First-principles data

formula; symmetry; case; functional; remark; conduction-band effective mass [mₑ]; lab value
Ga4Al2AsSb5; C2; -0.5% isotropic strain within the (001) plane; hybrid DFT (HSE06); doubtful; 0.07; -
YMoN3; Ama2; -; BEEF-vdW; -; 0.73; -
MnTiF6; P-1; -1% biaxial strain in the (010) plane; HSE12s; doubtful; 5.73; -
PF3; Ama2; +1.5% biaxial strain in the (100) plane, other dimensions held; r2SCAN+D4; -; 1.89; -
ScGaNb2O8; P-1; (010) in-plane biaxial strain of +4.5%, no out-of-plane cell relaxation; DFT (r2SCAN); doubtful; 1.97; -
C13H12Cl2N2OZn; P-1; -; r2SCAN+rVV10; doubtful; 5.77; -
C9H5N; P-1; -1.5% biaxial strain in the (001) plane; AK13; -; 4.79; -
H4Hg2N2BrCl; Pmm2; +1.2% biaxial strain in the (001) plane; hybrid DFT (HSE06); -; 0.48; -
FePSe; P21/c; +1.5% axial strain in the [001] direction; DFT-PBEsol; doubtful: the gap is so narrow that the bands may be inverted; 2.02; -
AlGaS2Se; Cmc21; +1.6% isotropic strain within the (010) plane; vdW-DF-cx; -; 0.43; -
CsHg2TlTe4; I222; -; hybrid DFT (HSE06); -; 0.36; -
C6H12N2S4; P-1; -; TASK; doubtful; 0.73; -
GeTiO3; P4mm; at 8 GPa; OFR2; doubtful; 1.00; -
Cs2PtF6; Fm-3m; on the lattice of Cs2NiF6; DFT-PBEsol; -; 2.47; -
krypton (Kr); Fm-3m; -; TASK; -; 0.54; Kr (solid, Fm-3m): electron mass 0.5 m_e (from Wannier series of methyl iodide impurity, impurity absorption spectra)
PbAt2; P63mc; -; rev-vdW-DF2; -; 0.20; -
GaAl5P5As; P3m1; -2.4% isotropic strain within the (0001) plane; DFT-PBEsol; -; 0.32; -
selenium(IV) oxide (SeO2); Pmc21; -; rev-vdW-DF2; doubtful: it relaxed to a cell whose proportions differ from the given one's by over 8%; 0.94; -
gallium orthovanadate (GaVO4); I41/a; -; DFT (r2SCAN); -; 1.92; -
NaAgI6; P-1; -; DFT (r2SCAN); -; 1.20; -
diarsenic trisulfide (As2S3); P21/m; -; rev-vdW-DF2; doubtful; 0.20; -
C17H22B10; P-1; -; TASK; doubtful; 7.25; -
MgCdZn2Te4; Amm2; -; DFT-PBEsol; -; 0.09; -
Al5As3Se3; Pmm2; at 2 GPa; SCAN+rVV10; doubtful; 0.33; -